DFT (r2SCAN) gives Cs₂Na₂Mg₄As₃P in I4mm (under 2 GPa) a frequency of the lowest Γ-point optical mode (negative values denote imaginary frequencies) of 60.15 cm⁻¹, a mean electronic dielectric constant ε∞ of 6.177 and a static refractive index n(0) averaged over directions of 2.485.
DFT (r2SCAN) predicts that M'-YTaO₄ in P2/c (-1.5% biaxial strain in (010), no Poisson relaxation) has a frequency of the lowest Γ-point optical mode (negative values denote imaginary frequencies) of 125.9 cm⁻¹, a mean electronic dielectric constant ε∞ of 4.327 and a static refractive index n(0) averaged over directions of 2.080.
hybrid DFT (HSE06) predicts that Rb₄PI in R3̄m has a frequency of the lowest Γ-point optical mode (negative values denote imaginary frequencies) of 33.90 cm⁻¹.
DFT (PBEsol) gives strontium calcium oxide (SrCaO₄) in C2 a frequency of the lowest Γ-point optical mode (negative values denote imaginary frequencies) of 130.8 cm⁻¹, a mean electronic dielectric constant ε∞ of 3.454, a mean phonon thermal conductivity κph at a temperature of 300 K of 5.533 W m⁻¹ K⁻¹, an isotropic average of the lattice thermal conductivity tensor at room temperature in the absence of isotopic disorder of 5.553 W m⁻¹ K⁻¹ and a static refractive index n(0) averaged over directions of 1.859.
DFT (PBEsol) predicts that sodium strontium tin telluride (Na₂SrSnTe₄) in I4̄2m has a frequency of the lowest Γ-point optical mode (negative values denote imaginary frequencies) of 42.12 cm⁻¹.
DFT (r2SCAN) predicts that D022 VPt₃ in I4/mmm has a frequency of the lowest Γ-point optical mode (negative values denote imaginary frequencies) of 109.9 cm⁻¹.
DFT-LDA gives YAsV2O8 in I-4m2 a frequency of the lowest Γ-point optical mode (negative values denote imaginary frequencies) of -176.5 cm⁻¹.
PBEsol+D3(BJ) gives CdZn2Se3 in P3m1 (at 1.5 GPa) a frequency of the lowest Γ-point optical mode (negative values denote imaginary frequencies) of 22.59 cm⁻¹.
DFT (PBEsol) gives stannite Cu₂ZnGeS₄ (-1% isotropic strain within the (001) plane) a frequency of the lowest Γ-point optical mode (negative values denote imaginary frequencies) of 80.32 cm⁻¹.
DFT (r2SCAN) predicts that RuNi3 in I4/mmm has a frequency of the lowest Γ-point optical mode (negative values denote imaginary frequencies) of 201.3 cm⁻¹.
DFT (r2SCAN) predicts that MgCdPb2N4 in I-4 has a frequency of the lowest Γ-point optical mode (negative values denote imaginary frequencies) of 95.64 cm⁻¹.
DFT (PBEsol) predicts that Mg₂Nb₂Ti intermetallic in I4/mmm (lattice parameters set to Mg₂Hf₂Ti values) has a frequency of the lowest Γ-point optical mode (negative values denote imaginary frequencies) of 37.16 cm⁻¹.
PET-OMat-S (machine-learned potential) gives Cs₄BaSr₃Bi₄ intermetallic in I4̄2m (-0.8% isotropic strain within the (001) plane) a frequency of the lowest Γ-point optical mode (negative values denote imaginary frequencies) of 25.60 cm⁻¹.
DFT (PBEsol) predicts that copper tin telluride (Cu₄SnTe₄) in I4̄2m has a frequency of the lowest Γ-point optical mode (negative values denote imaginary frequencies) of 48.50 cm⁻¹.
DFT (r2SCAN) predicts that Pb2HgSn3Se6 in C2/m (-1% uniaxial strain along [010]) has a frequency of the lowest Γ-point optical mode (negative values denote imaginary frequencies) of -41.53 cm⁻¹.
DFT (r2SCAN) gives Rb₂SeI₄ in I4/mmm (lattice parameters set to K₂SeI₄ values) a frequency of the lowest Γ-point optical mode (negative values denote imaginary frequencies) of 23.60 cm⁻¹, a mean electronic dielectric constant ε∞ of 4.159 and a static refractive index n(0) averaged over directions of 2.039.